First-principles data

r²SCAN+rVV10 gives the Pd monomer at an A step (square microfacet) on Al(111) (remark: the adatom is metastable, as it's lower once it enters or rearranges the surface) a nearest-neighbor Al distance at the step foot of 2.43 Å and an absolute value of the Hirshfeld magnetic moment at the step's foot of 0.00 μB.
r²SCAN predicts that La(Hf)-V(O) in o-HfO2 [No. 29] (in its lowest form at each charge) (remark: not checked against measurements) has a (+/0) level relative to the valence band maximum of 3.16 eV, a d(ET − EV)/dp, +1/0 level of 2 meV/GPa and a pressure coefficient of the (+1/0) transition level relative to the conduction band, as depth below the CBM of 9 meV/GPa.
GGA-PBEsol predicts that a single sulfur atom on the (0001) face of osmium (remark: not checked against measurements) has an adatom binding energy relative to the free atom (negative = bound) of -6.259 eV.
harmonic transition-state theory on r²SCAN+rVV10//rev-vdW-DF2 predicts that loss of the Cp ligand from surface-bound AlCpCl2, with AlCl2 and Cp both left adsorbed, on Al/Ru-terminated RuAl(110) (remark: the same calculation in rev-vdW-DF2 missed its lab check on barriers; a lower minimum than the products' lies just after the saddle; the slab's lower magnetic state isn't used) has a lg(k_rev/s⁻¹) at 300 °C, site-normalised, unit coverages of 9.3.
optB88-vdW//rev-vdW-DF2 gives scission of surface-bound CCCHCHCHCC into surface-bound CCHCHCHCC and a carbon adatom on Rh(100) (remark: the same calculation in rev-vdW-DF2 missed its lab check; the barrier may be far too high, as the path may not begin at the reactant's lowest pose) an ETS − EIS, with the adsorbed reactant as initial state of 1.43 eV.
HSE predicts that Ge(Al)-V(N) in AlN (net spin 1 μB at charge -1 and 0 μB at charge -2, in a metastable form at charge -2) (remark: one charge is never the lowest (negative U); such values missed their lab check) has a PL band width W(0 K) for hole capture by the -2 state of 0.48 eV.
HSE gives the Ta(i) defect in GaN (net spin 0 μB at charge +5 and 1 μB at charge +4) (remark: the same atoms are lower as another defect; an unsure charge correction; such energies were too low in their lab check) a vertical PL energy, conduction band electron captured by the defect at q = +5 of 1.76 eV and an E_opt (vertical), hole photoionization to the valence band from charge +5 of 1.45 eV.
r²SCAN+rVV10 gives Mn2 cluster on Ag(111) (lowest form found, unreacted with the surface) (remark: this method missed its lab check; its magnetic state differs between methods) a −E_form per atom of the adsorbed cluster, relative to isolated adatoms (positive = stable) of 0.13 eV, a single-atom removal energy, referenced to an isolated adatom on the surface of 0.26 eV and an Eb/n relative to isolated gas-phase atoms (positive = bound) of 2.14 eV.
r²SCAN+rVV10//rev-vdW-DF2 predicts that SiH3Cl* dissociation to SiH2Cl* + H* on the (110) face of Si-terminated Mo3Si carrying 3.0 CO per nm² (1.35 nm² cell) (remark: not checked against measurements) has a reaction energy with each species adsorbed separately of 0.22 eV.
HSE06 ΔSCF on r²SCAN+rVV10 geometries predicts that a surface P atom (bonded to 3 In, and to Si of the adsorbate; 0.4 Å below the adsorbate-free surface's top heavy atom) beside reacted SiCl4 (split into Cl3Si (on P) and Cl (on In)) on clean InP(110) (coverage 0.68 per nm²) (remark: its lab check passed, but had no case like this; other products may be lower) has a P 2p3/2 core-level binding energy (CLBE, from the surface's pre-adsorption vacuum level, aligned to one measured peak) of 134.11 eV and a binding energy offset of the phosphorus 2p3/2 photoemission peak from the substrate's own peak of 0.77 eV.
r²SCAN gives Al_Ti at the (0001) I2 stacking fault in hexagonal Ti [No. 194] (remark: this method probably overstates the magnetism) a μ(Al) at the nearest site to the fault plane of 0.00 μB.
r²SCAN+rVV10 gives the etch step HCl(g) → Cl (on 1 Zr) + H (on 1 O), with the surface's Zr-F, Zr-F and Zr-F formed, and F-Zr, Zr-F and Zr-F parted (HCl splitting its H-Cl bond, starting over Zr and O) on fluorinated monoclinic ZrO2(-111) (F: 18.0 nm⁻²) (1.33 nm² cell) (remark: the saddle covers only a later part of the step; the surface is metastable, as it has a lower form) a ZPE(TS) − ZPE(adsorbed reactant) of -0.04 eV and a ZPE(TS) − ZPE(separated reactants) of 0.01 eV.
GGA-PBEsol predicts that the band of the antisymmetric Si-O stretch of O bonded to C and Si (mixed with the O-C stretch of CH3 bonded to O; one mode per cell) at the reacting site after the step O-H* + SiPh(OMe)3 → O-SiPh(OMe)2* + MeOH on amorphous SiO2 surface with 4.1 OH groups per nm² (1.5 nm² cell) (remark: not checked against measurements; one small patch, and a learned potential made the glass; the product may have lower forms) has an IR intensity per cell with the field normal to the surface of 40 km/mol.
transition-state theory with Eckart tunneling on CCSD(T)//ωB97X-D3(BJ) gives the reaction of AlHCl2 with H2 to form AlH2Cl and HCl in the gas phase (remark: the same calculation in ωB97M-V missed its lab check on rates) a log10 k at 100 °C (high-pressure limit, k in cm³ molecule⁻¹ s⁻¹) of -32.2, a log10 k at 200 °C (high-pressure limit, k in cm³ molecule⁻¹ s⁻¹) of -27.8, a log10 k at 300 °C (high-pressure limit, k in cm³ molecule⁻¹ s⁻¹) of -25.0 and a log10 k at 400 °C (high-pressure limit, k in cm³ molecule⁻¹ s⁻¹) of -22.9.
ωB97M-V/C-PCM//B3LYP-D4 predicts that the aqueous cleavage of the Si-O bond of SiF3-OGa(OH)2(H2O) (a cluster model of a silicate of Ga) by acid hydrolysis with H3O⁺ (3 further explicit waters, etchant at 1 mol/L, associative path) (remark: this method missed its lab check; the metal has fewer neighbors than in many solids, so may react far more easily than its film; the metal may hold too few waters; forms with a further bridge, which can be much lower, were left out) has a free energy of activation ΔG_act (25 °C, max. rise from reactants or any prior minimum) of 36.1 kJ mol⁻¹ and a log₁₀(k_TST/s⁻¹) per bond (25 °C, [etchant] = 1 M) of 6.5.
RPBE on rescaled r²SCAN geometries gives a pair of substitutional silicon (replacing ruthenium) and interstitial oxygen atoms in hexagonal Ru [No. 194] (96-site supercell) (remark: not checked against measurements) an Eb of the most stable configuration found (Eb > 0 for attraction) of 1.253 eV.
B3LYP-D4/C-PCM gives the aqueous oxidation of the Si-Si bond of Si(OH)F-Si on an edge of a ten-atom cage cut from silicon and capped with H, as on a (100) face (a cluster model of silicon) by peracetic acid with HF (3 further explicit waters, etchant at 1 mol/L, its parts already together, multistep oxidation) (remark: this method missed its lab check) a ΔG at 25 °C from the lower to the upper of the two points defining the ωB97M-V barrier of 48.8 kJ mol⁻¹.
LAK on r²SCAN geometries gives an O atom (bonded to 3 In and 1 Zn; 3.09 Å from the defect) at interstitial H (charge +1; as a hydroxyl; nearest metals In at 2.4 Å, In at 2.4 Å, Ga at 2.4 Å, Zn at 2.6 Å and Zn at 3.2 Å) in a-InGaZnO (In:Ga:Zn = 3:1:2) (remark: such values missed their lab check; a learned potential made the glass) a C_Q (e²qQ/h) of ¹⁷O of -1.01 MHz.
HISS gives the Ni(La) defect in hexagonal La2O3 (net spin 4 μB at charge +1 and 3 μB at charge 0) (remark: the same atoms are lower as another defect; such values missed their lab check) a 0 K emission peak width (FWHM) for capture of a CBM electron by the +1 charge state of 0.48 eV.
GGA-PBEsol gives the Σ3 (112)[1-10] STGB in bcc W (pulled along its normal at 0 K with the lateral lattice held, 20-site bicrystal 2.7 Å across at its narrowest with boundaries 13 Å apart, 450 eV cutoff, strain counted from the clean bicrystal's length, tension positive) a tensile stress at 0% strain of 0.2 GPa, a tensile stress at 3% strain of 14.1 GPa, a tensile stress at 6% strain of 24.4 GPa, a tensile stress at 9% strain of 32.8 GPa, a tensile stress at 12% strain of 38.5 GPa and a tensile stress at 15% strain of 42.9 GPa.
r²SCAN predicts that beryllium impurity atoms dissolved in orthorhombic ZrSi2 [No. 63] (rich limits set by the pure elements or spontaneous vacancies, ignoring other compounds) (remark: this method missed its lab check) has an equilibrium activation energy for diffusion by the Si vacancy mechanism, relative to its most stable site (Zr-rich limit) of 1.62 eV and an equilibrium activation energy for diffusion by the Si vacancy mechanism, relative to its most stable site (Si-rich limit) of 2.41 eV.
ωB97M-V//ωB97X-D3(BJ) predicts that the gas-phase dissociation Ge(NH2)(dmamp) → Ge(NH2) + dmamp (dmamp: 1-dimethylamino-2-methyl-2-propoxo) (remark: not checked against measurements) has a BDE at 0 K of 4.13 eV.
DD-PBE0 on HSE06 geometries gives Al(Ti)-H(i) in rutile TiO2 (charge +1, spin 1/2, about C1 symmetry, nucleus: O with 2 Ti at 1.85 to 2.06 Å and 1 Al at 1.95 Å, 2.68 Å from the atom with the most spin) an isotropic hyperfine interaction with the oxygen-17 nucleus of -6.37 MHz, an A_dip(¹⁷O) (A∥ = A_iso + 2A_dip) of -5.19 MHz and a Voronoi spin population of the atom of 0.029 electrons.
r²SCAN+rVV10 predicts that a single Os adatom on bare InAs(110) (remark: this method missed its lab check on metal adatoms; the adatom is metastable, as it's lower once it enters or rearranges the surface) has an adatom binding energy relative to the free atom (negative = bound) of -3.414 eV.
HSE gives near-interfacial O_i defect in a SiO2/Si3N4 stack (1.5 Å into the amorphous Si3N4 from interface 2, bonded to 3 Si at charge +2, bonded to 2 Si at charge -2) (remark: one site in one model; a metastable level; the defect moves or rebonds away from this site; its depth differs with its charge; this method missed its lab check) an ε(-1/-2) − E_VBM, a-SiO2 of 3.98 eV and a trap depth below the conduction band of amorphous SiO2, -1/-2 transition of 3.49 eV.
r²SCAN+rVV10 predicts that bilayer CdI2 in antiparallel alignment as it slides from the AbC AcB to the AbC BaC configuration (sites lettered from the bottom, anions in capitals) (remark: not checked against measurements) has a Δ(V_vac,top − V_vac,bottom) of -4.3 mV, a switchable P_2D (half the absolute change in vertical dipole per area) of 0.019 pC/m, an interlayer adhesion energy of 11.71 meV Å⁻², a sliding activation barrier Ea of 15.95 meV per unit cell, an area-normalised energy barrier to interlayer sliding of 1.026 meV Å⁻² and a maximum interlayer shear stress of 211 MPa.
ωB97X-D3(BJ) predicts that the ligand redistribution SiHF3(g) + SiH4(g) → SiH2F2(g) + SiH3F(g) has a distance between the Si and F atoms of the reacting bond in the first reactant of 1.58 Å, a Si-F Mayer BO (reacting bond, reactant 1) of 1.16, a q(Si) (Hirshfeld, reactant 1) of 0.61 e, a r(Si-H) for the reacting bond of reactant 2 of 1.48 Å, a Si–H Mayer bond order in the second reactant (reacting bond) of 0.96 and a silicon partial charge in reactant 2 (Hirshfeld scheme) of 0.29 e.
rev-vdW-DF2 on r²SCAN+rVV10 geometries predicts that the reaction Ge-Se + H2O → Ge-OH + H-Se of one molecule with one Ge-Se bond in a-GeSe (at one 2.47 Å bond picked as typical, with the attacked Ge bonded to 2 Se and 2 Ge, and the leaving Se to 3 Ge at angles of 111° and 116° to the bond) (remark: not checked against measurements; a learned potential made the glass) has an energy of the molecular precursor state relative to the gas-phase molecule plus the empty glass of -0.17 eV.
PBE0-D3(BJ) on r²SCAN+rVV10 geometries predicts that the reaction Si-O + HBr → Si-Br + H-O of one molecule with one Si-O bond in amorphous SiO2 with one OH group to six Si (modelled as Si36O75H6) (at one 1.59 Å bond picked as typical, with the attacked Si bonded to 4 O, and the leaving O to 2 Si at an angle of 172° to the bond) (remark: the glass is a bond-switching model) has a calculated band gap at Γ of the host cell before the molecule is added of 8.26 eV and a calculated Eg(Γ) of the cell in the reactant complex of 7.19 eV.
r²SCAN+rVV10 predicts that a periodic stack of TiO2 and ZrO2 (100) layers sharing one rutile lattice (7 and 1 cation planes in turn, stress-free, space group P2, the ideal rutile cell's axes) (remark: not checked against measurements; the rutile cell can't hold a distortion that may lower it; functionals disagree on whether it's polar; undoped rutile TiO2 comes out much too soft) has an average polar displacement of Ti along a of 0.000 Å, a mean polar off-centring of titanium along the b axis of 0.000 Å and a mean polar off-centring of titanium along the c axis of 0.020 Å.
HSE gives S(C)-Ti(Si) in 4H-SiC [No. 186] (in its lowest form at each charge) (remark: not checked against measurements) a defect relaxation volume in charge state +1 at EF = E_VBM of 14.5 Å³, a relaxation volume for q = +1, EF at the CBM of 14.9 Å³, a slope of defect formation energy vs. (001) biaxial tensile strain, charge state +1, Fermi level at VBM of -541 meV/%, a dE_f/dε for uniaxial stress ∥ [100] (ε > 0 in tension, q = +1, EF = E_VBM, min. over orientations) of -220 meV/% and a formation energy change per unit tensile strain under [100] uniaxial stress, highest value over orientations, q = +1, EF at the valence band maximum of -203 meV/%.
TASK gives a NH2-treated C dangling bond (Si3 back-bonded) near the SiO2/4H-SiC interface on the polar faces (1.0 Å into the 4H-SiC from interface 2, the C face, (000-1), of 4H-SiC against SiO2) (remark: one site in one model; a lower structure may be missing; its depth differs with its charge; the same calculation in HSE06 missed its lab check) an E(+1/0) − EV in terms of the 4H-SiC valence band edge of 0.25 eV.